Calculated properties

With HSE06 ΔSCF on r²SCAN+rVV10 geometries, we obtain for a surface Hf atom (bonded to 5 O, and to O of the adsorbate; 0.9 Å below the adsorbate-free surface's top heavy atom) beside reacted acetic acid (split into C2H3O (on Hf and O) and OH (on Hf)) on clean m-HfO$_{2}$(001) (adsorbate coverage of 0.95 per nm²) (remark: its lab check passed, but had no case like this; the surface is metastable, as it has a lower form; other products may be lower; less sure for a transition metal in a compound) a core-level Hf 4f7/2 binding-energy shift (relative to the substrate's own line) of -0.11 eV.